Calculated properties

compound & space group & system & theory & remark & formation energy above that of the most favorable F site [eV] \\
\hline
Rh (rhodium) & No. 225 & fluorine interstitial defect & r2SCAN & not checked against measurements; may not be converged with the cell's size & 1.37 \\